DFT results

Within GFN1-xTB (tight binding), PbSi5C6 [#157] is found to have a C13 of 75.23 GPa, a C33 of 423.3 GPa, a C44 of 93.87 GPa, a Poisson's ratio (Voigt–Reuss–Hill average) of 0.240, a speed of sound (longitudinal, polycrystalline) of 8.424 km s⁻¹ and an isotropic aggregate V_S of 4.929 km s⁻¹.